Simulation summary

In3Ga5Se8, 2D sheet; GGA-PBEsol (remark: doubtful: the cell and its end members may not have kept one structure); mixing enthalpy ΔH_mix with respect to InSe and GaSe in the same 2D structure: 10.83 meV per atom